Calculated properties

When CdGe4Te4Se (space group P3m1) is calculated with r2SCANh, the calculated lowest direct bandgap is 1.39 eV, the calculated band gap in the presence of spin-orbit coupling is 1.09 eV, the crystal density is 5.85 g/cm3 and the signed distance to the hull of all other phases (positive above) is 66 meV/atom.